Calculated properties

## CdSiN2 (space group P3m1)
PBE+D3(BJ) results
atomic volume: 12.1 Å3/atom

## Au$_{2}$PtSnO$_{4}$ (space group P$\bar{3}$m1, trigonal)
DFT (PBE) results
mean density of states in a window of roughly ±0.2 eV centred on E$_{F}$: 0.330 states/eV per atom

## L12 Fe$_{3}$Au
EAM (force field) results
VRH shear modulus G: 40.82 GPa
isotropic Young's modulus in the Voigt–Reuss–Hill (VRH) scheme: 111.0 GPa
elastic modulus C$_{11}$: 156.2 GPa
elastic modulus C$_{12}$: 118.5 GPa
elastic modulus C$_{44}$: 68.08 GPa
ν$_{H}$: 0.359

## CrVS$_{4}$ (space group P$\bar{6}$m2, hexagonal), (0001)-plane biaxial strain: +0.75%
PBE+D3(BJ) results
atomic volume: 16.1 Å3/atom